First-principles data

When Mo2KRb5Se8 (P-42m, no. 111) is calculated with r2SCAN (remark: doubtful: the cell and its end members may not have kept one structure), the energy of mixing ΔE_mix (reference states: K3MoSe4 and Rb3MoSe4, both in space group I-43m) is 1.372 meV per atom.